crystal; space group; case; theory; remark; result; experiment
NiPt; -; (001) film, about 8 Å thick, with Fe for the outermost Ni; HSE06; doubtful: the cells may be in different spin or electronic states, so their differences needn't come from the stated change; work function φ 5.07 eV; -
Pb10S9Se; C2/m; neutral S vacancy (site 1 of 5), 40-atom cell; r²SCAN; -; "computed widest band gap in the vicinity of the Fermi level 0.274 eV; computed HOMO-LUMO energy gap ΔE_HL 0.274 eV"; -
CuAlSnSe₄; I-4, No. 82; Br-on-Se substitution, 1 in 20; DD-r2SCANH; -; "computed widest band gap in the vicinity of the Fermi level 1.078 eV; computed HOMO-LUMO energy gap ΔE_HL 1.078 eV; net spin magnetisation per cell 1 μ_B; maximum local spin moment 0.202 μ_B"; undoped CuAlSnSe4 (tetragonal): band gap 1.9 eV
InGa₃Te₃S; P3m1, No. 156; -; r2SCAN+D3(BJ); -; "computed widest band gap in the vicinity of the Fermi level 0.889 eV; computed HOMO-LUMO energy gap ΔE_HL 0.889 eV"; -
BaCa6; R-3; -; AM05; -; formation energy from the elements 0.02 eV atom⁻¹; -
Cd₂HgS₃; Cmc2₁, No. 36; (100)-oriented surface, 12.4 Å film; r²SCAN; -; electron affinity (EA) 4.52 eV; -
Pt₄Cu₃Al₃; P1, No. 1; neutral Cu vacancy (next to 2 Al, 4 Cu and 5 Pt), 30-atom cell; r²SCAN; -; "mean outward displacement of first-shell atoms from the defect site -0.001 Å; maximum host-atom displacement 0.072 Å"; -
Mg₃RhAl₃Si₂; P-62m, No. 189; (10-10)-oriented surface, 17.4 Å film; optB88-vdW; -; work function φ 4.26 eV; -
FeRh₃Al₂; P4/mmm, No. 123; Mn-on-Fe substitution, 1 in 4; PBEsol+DMFT; -; "largest screened d-shell local moment in the paramagnetic phase 4.007 μ_B; largest instantaneous d-electron local moment 4.105 μ_B"; -
LaRh₂Si₂; I4/mmm, No. 139; -; HSE06; doubtful: it includes the strain energy of another functional's geometry; formation energy from the elements -1.28 eV atom⁻¹; -
La2PdRh; Pm; -; r²SCAN; -; volume per atom 24.5 Å3/atom; -
stannite Ag₂CdSnS₄; -; P-on-S substitution, 1 in 16; r²SCAN; -; "unit-cell edge length a 5.723 Å; unit-cell edge length c 11.98 Å; mean dopant-site bond length (CN = 4) 2.450 Å; relative change in volume per atom -0.251 %"; -
Ti₂NbGe₆; C222, No. 21; (001)-oriented surface, 6.7 Å film; vdW-DF2; -; work function φ 4.17 eV; -
InGaTe2; -; Pb substituting for In in a sheet, 1 in 9; r²SCAN; -; "unit-cell edge length a 4.219 Å; separation of the outermost nuclei along the surface normal 5.499 Å; mean dopant-site bond length (CN = 4) 2.952 Å; areal strain based on area per atom 0.468 %"; -
TiSbSe₄; C2/m, No. 12; 2D sheet, 3 layers; r2SCAN+D3(BJ); doubtful; work function φ 5.70 eV; -
TaCo₄Al₃; I4/mmm, No. 139; (100)-oriented surface, 8.2 Å film; r2SCAN+rVV10; -; work function φ 4.73 eV; -